- cubic Cs<sub>2</sub>NaErCl<sub>6</sub> (#225), La on the Er site (LaEr), 1 in 4: PBEsol (remark: doubtful: the cells may be in different spin or electronic states, so their differences needn't come from the stated change) density of states N(E) averaged over approximately E<sub>F</sub> ± 0.4 eV 0.310 states/eV per atom
- tetragonal Ba<sub>3</sub>Cu<sub>2</sub>Fe<sub>2</sub>O<sub>5</sub>Se<sub>2</sub> (#139), neutral Se monovacancy (VSe), 28-atom cell: r2SCAN (remark: not the ground state) density of states N(E) averaged over approximately E<sub>F</sub> ± 0.4 eV 0.335 states/eV per atom, electron spin polarization in an energy window around E<sub>F</sub> -41.39 %, total spin moment per cell 19.18 μ_B, maximum local spin moment 3.862 μ_B
- Mg8Ag2In (Imm2): v2-sregTM density of states N(E) averaged over approximately E<sub>F</sub> ± 0.4 eV 0.338 states/eV per atom
- monoclinic Co<sub>16</sub>Ni<sub>2</sub>P<sub>9</sub> (#8), middle pair: r2SCAN density of states N(E) averaged over approximately E<sub>F</sub> ± 0.4 eV 0.538 states/eV per atom, electron spin polarization in an energy window around E<sub>F</sub> -44.34 %, total spin moment per cell 8.32 μ_B, maximum local spin moment 1.490 μ_B, pair binding energy (negative = bound) 0.013 eV
- Sc2TiZnN (P4/mmm), neutral N interstitial, 30-atom cell: r2SCAN+rVV10 density of states N(E) averaged over approximately E<sub>F</sub> ± 0.4 eV 0.456 states/eV per atom
- monoclinic LaY<sub>3</sub>Co<sub>2</sub>In<sub>2</sub> (#8): vdW-DF2 density of states N(E) averaged over approximately E<sub>F</sub> ± 0.4 eV 0.772 states/eV per atom
- L10 CoPt, Y on the Pt site (YPt), 1 in 16: r2SCAN density of states N(E) averaged over approximately E<sub>F</sub> ± 0.4 eV 0.797 states/eV per atom, electron spin polarization in an energy window around E<sub>F</sub> -63.12 %, total spin moment per cell 37.52 μ_B, maximum local spin moment 2.154 μ_B
- cubic VCr<sub>4</sub>Al (#216), neutral vanadium monovacancy (v<sub>V</sub>), 24-atom cell: HSE06 density of states N(E) averaged over approximately E<sub>F</sub> ± 0.4 eV 0.523 states/eV per atom
- Rh6PtGa (C2/m): optB88-vdW density of states N(E) averaged over approximately E<sub>F</sub> ± 0.4 eV 1.241 states/eV per atom
- Ti4N (Cmmm): LDA (VWN) density of states N(E) averaged over approximately E<sub>F</sub> ± 0.4 eV 0.956 states/eV per atom
- tetragonal SrRhGe<sub>2</sub>Si (#107): r2SCAN+SOC density of states N(E) averaged over approximately E<sub>F</sub> ± 0.4 eV 0.352 states/eV per atom
- tetragonal Y<sub>2</sub>Ni<sub>4</sub>CuP<sub>3</sub> (#115), neutral Y antisite on the Cu site (YCu), 40-atom cell: rev-vdW-DF2 density of states N(E) averaged over approximately E<sub>F</sub> ± 0.4 eV 0.506 states/eV per atom
- orthorhombic V<sub>3</sub>Pd<sub>5</sub> (#65), neutral Pd antisite on the vanadium site (Pd<sub>V</sub>) (next to 8 Pd and 4 V), 32-atom cell: r2SCAN (remark: doubtful: the cells may be in different spin or electronic states, so their differences needn't come from the stated change) density of states N(E) averaged over approximately E<sub>F</sub> ± 0.4 eV 0.920 states/eV per atom, total spin moment per cell 19.2 μ_B
- 9R-BaRuO3 (R-3m), Mg substituting for Ru (site 2 of 2), 1 in 6: OFR2 (remark: doubtful: the average over energy may be far from the value at the Fermi level itself, and can even change the other way) density of states N(E) averaged over approximately E<sub>F</sub> ± 0.4 eV 0.600 states/eV per atom
- Chevrel-phase YMo<sub>6</sub>S<sub>8</sub>: r2SCAN density of states N(E) averaged over approximately E<sub>F</sub> ± 0.4 eV 0.360 states/eV per atom
- monoclinic ordered In<sub>0.5</sub>Al<sub>0.5</sub>S (#12): optB86b-vdW density of states N(E) averaged over approximately E<sub>F</sub> ± 0.4 eV 0.071 states/eV per atom